Simulation summary

Calculations on an inhibitor layer of trimethoxy(phenyl)silane (bound by SiPh(OMe)3 → SiC8H11O2* + CH3O*) on bare TiN(100) (1.78 nm² cell) with optB88-vdW//r²SCAN+rVV10 (remark: r2SCAN+rVV10 missed its lab check on layers' densities and losses) yield a reaction energy per added molecule (from 0 to 0.6 per nm²) of -2.03 eV. Calculations on cyclo[CCH2CH(O)CHCHCH]* + O* → cyclo[CCHCH(O)CHCHCH]* + OH* on Mo(110) with optB88-vdW//rev-vdW-DF2 (remark: the same calculation in rev-vdW-DF2 missed its lab check) yield an activation barrier from the separately adsorbed reactants of 1.55 eV. Calculations on a Ga dangling bond (backed by three N) with added Cl near the interface of Al2SiO5 on GaN(0001) (Al2SiO5/GaN interface 1, gallium-polar (0001) orientation of the GaN, 0.8 Å into the GaN) with HSE06 hybrid DFT (remark: one site in one model) yield a net spin moment (charge state +1) of 1 μB, a length of the Cl atom's shortest bond, to Ga (charge state +1) of 2.277 Å, an intrinsic atomic orbital (IAO) charge of the Cl atom (charge state +1) of -0.01 e and a largest Hirshfeld spin of one atom, on O (charge state +1) of 0.62 μB. Calculations on an In atom (bonded to 4 O and 1 H; to 5 O without the defect; 1.88 Å from the defect) at interstitial H (charge -1; as H on metal; nearest metals Zn at 1.7 Å, In at 1.9 Å, Zn at 2.7 Å, Ga at 2.9 Å and Zn at 3.4 Å) in amorphous multicomponent oxide with In, Ga and Zn cations in a mole ratio of 1:1:2 with HSE06 on r²SCAN geometries (remark: such values missed their lab check, which had only other elements; a learned potential made the glass; usually not the lowest form at this charge; includes a lasting rearrangement of the glass) yield a quadrupole coupling C_Q of ¹¹⁵In of 272 MHz.